r²SCAN run on ZnGeAsSb (space group Cc) finished: mean distance d_avg of the 4 nearest atoms from the Ge site = 2.553 Å
PBEsol run on SnGeS2Se2 (space group C2) finished: mean distance d_avg of the 4 nearest atoms from the Ge site = 2.654 Å